crystal	method	remark	result
interface between TiN and SiGe(100)	r2SCAN with HSE06 band edges	this method failed its lab check	Schottky barrier height for electrons 1.01 eV; Schottky barrier height for holes 0.03 eV
PtCoO2 on InGaAs2(001)	r2SCAN with HSE06 band edges	this method failed its lab check	Schottky barrier height for electrons 0.07 eV; Schottky barrier height for holes 0.44 eV
interface between ZrCr₂ and Ge(110)	r2SCAN with HSE06 band edges	this method failed its lab check	Schottky barrier height for electrons 0.62 eV; Schottky barrier height for holes 0.03 eV
amorphous Hf0.7Ta0.3O2.15 on monolayer MoS2	r2SCAN with hybrid band edges	a learned potential made the glass; this method failed its lab check	conduction band discontinuity ΔEc (positive if higher in the insulator) 1.835 eV; valence band discontinuity ΔEv (positive if higher in the semiconductor) 1.841 eV